DFT results

Within r2SCAN, Ba substituting for Ca in SrCaO4 in C2 (1 in 9) is found to have a lattice parameter a of 7.082 Å, a lattice parameter b of 3.722 Å, a c-axis length of 7.285 Å, an average distance from the dopant site to its 8 nearest neighbors of 2.709 Å and a relative change in mean atomic volume of 1.108 %.
A F dopant on an O site (FO) in barium iridium zinc oxide Ba2IrZnO6 in Fm-3m, no. 225 (substituted fraction x = 1/18) was studied in r2SCAN (remark: not the ground state), where its lattice parameter a equals 8.110 Å, its average distance from the dopant site to its 2 nearest neighbors equals 2.186 Å and its relative change in mean atomic volume equals 0.520 %.
A Pd dopant on a Ga site (PdGa) in 2H-GaS (substituted fraction x = 1/16) was studied in r²SCAN+D3(BJ), where its lattice parameter a equals 3.605 Å, its c-axis length equals 15.15 Å, its average distance from the dopant site to its 4 nearest neighbors equals 2.345 Å and its relative change in mean atomic volume equals -0.481 %.
MgAg2GeO4 in I-4 was studied in r2SCAN, where its lattice parameter a equals 5.057 Å, its c-axis length equals 8.593 Å, its calculated density equals 5.693 g/cm^3, its average nearest-neighbor distance ⟨dNN⟩ equals 1.939 Å and its mean nearest-neighbour (NN) distance of silver for a coordination number of 4 equals 2.382 Å.
Within PBEsol, the Cr-Co compound CrCo5 in P1, no. 1 (remark: doubtful) is found to have a lattice parameter a of 2.462 Å, a lattice parameter b of 4.643 Å, a c-axis length of 5.778 Å, a calculated density of 9.330 g/cm^3, an average nearest-neighbor distance ⟨dNN⟩ of 2.415 Å and a mean nearest-neighbour (NN) distance of chromium for a coordination number of 12 of 2.442 Å.
A Fe dopant on a Mn site (FeMn) in radium manganese oxide RaMn2O3 in C2/m, no. 12 (substituted fraction x = 1/12) was studied in r2SCAN, where its lattice parameter a equals 5.698 Å, its lattice parameter b equals 10.83 Å, its c-axis length equals 3.675 Å, its average distance from the dopant site to its 5 nearest neighbors equals 2.120 Å and its relative change in mean atomic volume equals -0.376 %.
Within r2SCAN, Sn substituting for Si (site 1 of 3) in Mg9Si5 in P63/m (1 in 10) is found to have a lattice parameter a of 7.180 Å, a c-axis length of 12.42 Å, an average distance from the dopant site to its 9 nearest neighbors of 2.910 Å and a relative change in mean atomic volume of 2.133 %.
A vanadium dopant on a Pt site (next to 3 Pt and 3 Te) in mitrofanovite Pt3Te4 in R-3m, no. 166 (substituted fraction x = 1/12) was studied in r2SCAN, where its lattice parameter a equals 4.006 Å, its c-axis length equals 37.18 Å, its average distance from the dopant site to its 6 nearest neighbors equals 2.622 Å and its relative change in mean atomic volume equals 0.485 %.
Within HSE06, a Sb dopant on a S site (SbS) in francium magnesium sulfide Fr2MgS2 in Ibam, no. 72 (substituted fraction x = 1/12) is found to have a lattice parameter a of 7.688 Å, a lattice parameter b of 14.31 Å, a c-axis length of 6.655 Å, an average distance from the dopant site to its 2 nearest neighbors of 2.880 Å and a relative change in mean atomic volume of 3.284 %.
Within r2SCAN, a Si dopant on an Al site (SiAl) (next to 3 As and 1 P) in In3Al3PAs5 in Pm, no. 6 (substituted fraction x = 1/6) is found to have a lattice parameter a of 7.221 Å, a lattice parameter b of 4.128 Å, a c-axis length of 10.11 Å, an average distance from the dopant site to its 4 nearest neighbors of 2.458 Å and a relative change in mean atomic volume of 0.094 %.
the magnesium cobalt boride MgCo2B2 in I4/mmm, no. 139 was studied in r2SCAN, where its lattice parameter a equals 3.435 Å and its c-axis length equals 8.145 Å.
the Ba-Sc-Ga compound BaSc4Ga5 in P4/mmm, no. 123 was studied in r2SCAN, where its lattice parameter a equals 3.474 Å, its c-axis length equals 17.42 Å, its calculated density equals 5.256 g/cm^3, its average nearest-neighbor distance ⟨dNN⟩ equals 2.957 Å and its mean nearest-neighbour (NN) distance of barium for a coordination number of 14 equals 3.528 Å.
Y substituting for Zr in ZrNi2Si2 in I4/mmm (1 in 5) was studied in r2SCAN, where its lattice parameter a equals 3.791 Å, its c-axis length equals 9.596 Å, its average distance from the dopant site to its 16 nearest neighbors equals 3.004 Å and its relative change in mean atomic volume equals 1.692 %.
A Cl dopant on a N site (ClN) (site 2 of 3) in hafnium zirconium nitride Hf3Zr4N7 in R3, no. 146 (substituted fraction x = 1/14) was studied in r2SCAN, where its lattice parameter a equals 8.632 Å, its c-axis length equals 7.997 Å, its average distance from the dopant site to its 6 nearest neighbors equals 2.542 Å and its relative change in mean atomic volume equals 3.537 %.
P substituting for C (next to 5 Al) in Al4Zr2C5 in R-3m (20% P) was studied in r2SCAN, where its lattice parameter a equals 3.412 Å, its c-axis length equals 43.43 Å, its average distance from the dopant site to its 5 nearest neighbors equals 2.478 Å and its relative change in mean atomic volume equals 10.39 %.
Within r2SCAN, a Zr dopant on a La site (ZrLa) in La-Zn-Al compound La2Zn3Al6 in P31m, no. 157 (substituted fraction x = 1/6) is found to have a lattice parameter a of 7.714 Å, a c-axis length of 4.199 Å, an average distance from the dopant site to its 15 nearest neighbors of 3.245 Å and a relative change in mean atomic volume of -2.539 %.
the Nb-Ru-In compound Nb2Ru3In in P4/mmm, no. 123 was studied in r2SCAN, where its lattice parameter a equals 3.185 Å and its c-axis length equals 9.475 Å.
A Pd dopant on a Rh site (PdRh) in Mg-Rh-Ag compound Mg5RhAg in P4/mmm, no. 123 (substituted fraction x = 1/4) was studied in r2SCAN, where its lattice parameter a equals 4.568 Å, its c-axis length equals 6.624 Å, its average distance from the dopant site to its 8 nearest neighbors equals 2.715 Å and its relative change in mean atomic volume equals 0.568 %.
A Se dopant on a P site (SeP) (5-fold site) in rubidium potassium zinc phosphide Rb3KZnP2 in R3m, no. 160 (25% Se-doped) was studied in r2SCAN, where its lattice parameter a equals 5.942 Å, its c-axis length equals 26.98 Å, its d_avg (doped site to nearest atom) equals 2.365 Å and its relative change in mean atomic volume equals 5.096 %.
the calcium palladium tin germanide Ca2Pd4SnGe3 in P-4m2, no. 115 was studied in r2SCAN, where its lattice parameter a equals 4.300 Å and its c-axis length equals 10.59 Å.
the scandium cobalt carbide ScCoC2 in P4/nmm, no. 129 was studied in r2SCAN, where its lattice parameter a equals 3.339 Å, its c-axis length equals 7.173 Å, its calculated density equals 5.313 g/cm^3, its average nearest-neighbor distance ⟨dNN⟩ equals 1.754 Å and its shortest nearest-neighbor distance equals 1.412 Å. In experiments on ScCoC2 (P4/nmm), a = 3.334, c = 7.292 Å (PbFCl-type or UCoC2-type structure).
Within r2SCAN, the Ag-In compound Ag2In3 in P4/mbm, no. 127 is found to have a lattice parameter a of 7.520 Å, a c-axis length of 4.029 Å, a calculated density of 8.165 g/cm^3, an average nearest-neighbor distance ⟨dNN⟩ of 2.899 Å and a shortest nearest-neighbor distance of 2.843 Å.
Within HSE06, a W dopant on a Ge site (WGe) in stannite Cu2ZnGeS4 in I-42m, no. 121 (substituted fraction x = 1/4) is found to have a lattice parameter a of 5.331 Å, a c-axis length of 10.71 Å, an average distance from the dopant site to its 4 nearest neighbors of 2.299 Å and a relative change in mean atomic volume of 0.696 %.
An In dopant on an Ag site (InAg) in La-Ag-Al compound LaAg2Al2 in I4/mmm, no. 139 (25% In-doped) was studied in r2SCAN, where its lattice parameter a equals 4.477 Å, its c-axis length equals 10.97 Å, its average distance from the dopant site to its 4 nearest neighbors equals 2.757 Å and its relative change in mean atomic volume equals 2.205 %.